DFT results

ωB97M-V//ωB97X-D3(BJ) gives the gas-phase ion-pair formation e⁻ + TiH2Cl2 → TiH2Cl⁺ (rearranged) + Cl⁻ + e⁻ (remark: not checked against measurements; unsure, as CCSD(T) disagrees) a thermochemical threshold E<sub>th</sub>(0 K) of 8.04 eV.